Computed values

Calculations on an O atom (bonded to 1 In, 1 Ga and 1 Zn; 2.77 Å from the defect) at interstitial H (charge -1; as H on metal; nearest metals In at 1.8 Å, Zn at 2.0 Å, Ga at 2.9 Å, Ga at 3.0 Å and Ga at 3.2 Å) in InGaZnO4 in the amorphous state with HSE06 on r2SCAN geometries (remark: such values missed their lab check; a learned potential made the glass; usually not the lowest form at this charge; includes a lasting rearrangement of the glass) yield a nuclear quadrupole coupling constant C_Q of ¹⁷O of 5.13 MHz.